{"formula": "In₂AsAlN₄", "sg": "#82", "xc": "LAK", "average electron effective mass [m₀]": 0.62}
{"formula": "TaS2", "case": "sheet, +3% biaxial strain in its plane", "xc": "GGA-PBEsol", "average nearest-neighbor distance ⟨d_NN⟩ [Å]": 2.479, "vertical height h between the lowest and highest atoms [Å]": 2.985, "minimum first-shell coordination distance d_min of Ta [Å]": 2.479, "maximum first-shell bond length around tantalum [Å]": 2.479}